Simulation summary

Formula; Symmetry; System; Functional; Electron affinity [eV]
HfZrSn2S8; I-4m2, No. 119; (100) surface, 8.3 Å thin film; HSE06 hybrid DFT; 5.18
HfGeO4; P-421m; (100) surface, 11.6 Å film; r2SCAN meta-GGA; 4.06
ScTlGeBr6; P312; (11-20) surface, 3.5 Å film; r2SCAN meta-GGA; 3.90
KAg2VO4; I-42m, No. 121; (100) surface, 5.8 Å thin film; r²SCAN+D3(BJ)-ATM; 4.05